First-principles data

DFT-r2SCAN run on ZnIrMg2 [#63] finished: absolute value of the nuclear quadrupole coupling constant of zinc = 46.5 MHz, frequency of the uppermost Zn NQR line = 13.9 MHz
DFT-r2SCAN run on In2NiLa [#63] finished: absolute value of the nuclear quadrupole coupling constant of nickel = 10.7 MHz, frequency of the uppermost Ni NQR line = 5.91 MHz, indium electric field gradient (V_zz) = 9.35 ×10²¹ V/m², quadrupole asymmetry parameter for indium = 0.21, absolute value of the nuclear quadrupole coupling constant of indium = 175 MHz, frequency of the uppermost In NQR line = 29.0 MHz
r2SCAN+rVV10 run on PdSbTe [#14] finished: absolute value of the nuclear quadrupole coupling constant of antimony = 283 MHz, frequency of the uppermost Sb NQR line = 83.9 MHz, tellurium electric field gradient (V_zz) = -14.0 ×10²¹ V/m², quadrupole asymmetry parameter for tellurium = 0.73
r2SCAN+rVV10 run on BaSrPd [C2/m] finished: absolute value of the nuclear quadrupole coupling constant of strontium = 2.05 MHz, frequency of the uppermost Sr NQR line = 0.337 MHz, palladium electric field gradient (V_zz) = -0.62 ×10²¹ V/m², quadrupole asymmetry parameter for palladium = 0.34, absolute value of the nuclear quadrupole coupling constant of palladium = 9.87 MHz, frequency of the uppermost Pd NQR line = 2.89 MHz
DFT-r2SCAN run on AlGa2AgY [#119] finished: absolute value of the nuclear quadrupole coupling constant of gallium = 2.25 MHz, frequency of the uppermost Ga NQR line = 1.17 MHz, aluminum electric field gradient (V_zz) = -1.07 ×10²¹ V/m², quadrupole asymmetry parameter for aluminum = 0.00, absolute value of the nuclear quadrupole coupling constant of aluminum = 3.80 MHz, frequency of the uppermost Al NQR line = 1.14 MHz
DFT-r2SCAN run on IrNaAs [#129] finished: absolute value of the nuclear quadrupole coupling constant of arsenic = 58.8 MHz, frequency of the uppermost As NQR line = 29.4 MHz
DFT-r2SCAN run on marcasite-type CoAs2 finished: absolute value of the nuclear quadrupole coupling constant of arsenic = 113 MHz, frequency of the uppermost As NQR line = 57.1 MHz
DFT-r2SCAN run on Mn11ScB [#1] finished: absolute value of the nuclear quadrupole coupling constant of boron = 0.938 MHz, frequency of the uppermost B NQR line = 0.498 MHz